{"formula": "trigonal ordered MgSe0.125Te0.875", "sg": "P3m1", "xc": "DFT (PBEsol)", "hole mass (harmonic mean over directions) [m_e]": 0.596}
{"formula": "orthorhombic ordered Cs0.75Rb0.25I", "sg": "Cmmm", "xc": "MS1", "hole mass (harmonic mean over directions) [m_e]": 1.476}
{"formula": "Cs2PdH6", "sg": "Fm-3m", "xc": "DFT (PBEsol)", "remark": "doubtful", "hole mass (harmonic mean over directions) [m_e]": 1.756}
{"formula": "orthorhombic Rb2Cu2TeSe", "sg": "Amm2", "xc": "r²SCAN+D3(BJ)", "hole mass (harmonic mean over directions) [m_e]": 0.542}
{"formula": "trigonal Ag2BiGaO4", "sg": "P-3m1", "xc": "DFT-LDA", "hole mass (harmonic mean over directions) [m_e]": 1.698}
{"formula": "orthorhombic Rb2Pd3Se4", "sg": "Fmmm", "xc": "rev-vdW-DF2", "hole mass (harmonic mean over directions) [m_e]": 0.826}
{"formula": "monoclinic CaNbVO6", "sg": "Cm", "xc": "r2SCAN meta-GGA", "remark": "doubtful", "hole mass (harmonic mean over directions) [m_e]": 4.235}
{"formula": "trigonal Cs2RbBr3", "sg": "P-3m1", "xc": "r2SCAN meta-GGA", "remark": "doubtful", "hole mass (harmonic mean over directions) [m_e]": 1.619}
{"formula": "trigonal Pb3SSeTe", "sg": "P3m1", "xc": "DFT (PBEsol)", "remark": "doubtful", "hole mass (harmonic mean over directions) [m_e]": 0.104}
{"formula": "rhombohedral NaLaHf2O6", "sg": "R3", "xc": "MS1", "remark": "doubtful", "hole mass (harmonic mean over directions) [m_e]": 4.434}
{"formula": "cubic potassium hexafluorotantalate(V)", "sg": "Fm-3m", "xc": "DFT-LDA", "remark": "doubtful", "hole mass (harmonic mean over directions) [m_e]": 8.890}
{"formula": "rhombohedral Mg3Sn2Se5", "sg": "R-3m", "xc": "DFT (PBEsol)", "hole mass (harmonic mean over directions) [m_e]": 0.266}
{"formula": "triclinic MgGa2SeSTe2", "sg": "P1", "xc": "HSE06 hybrid DFT", "hole mass (harmonic mean over directions) [m_e]": 0.362, "energy of mixing from MgGa2S2Te2 and MgGa2Se2Te2 in the C2 structure [meV/atom]": 0.651}
{"formula": "rhombohedral ordered Cd0.2Zn0.8S", "sg": "R3m", "xc": "DFT (PBEsol)", "hole mass (harmonic mean over directions) [m_e]": 0.511, "shear modulus (Hill average) [GPa]": 29.38, "Young's modulus (Hill average) [GPa]": 77.79, "elastic constant C11 [GPa]": 113.6, "elastic constant C12 [GPa]": 55.83}
{"formula": "orthorhombic LuScSe2BrCl", "sg": "Pmm2", "xc": "TASK", "remark": "doubtful", "hole mass (harmonic mean over directions) [m_e]": 0.674}
{"formula": "Sr3PBr3", "sg": "Pm-3m", "xc": "SCAN+rVV10", "hole mass (harmonic mean over directions) [m_e]": 0.440}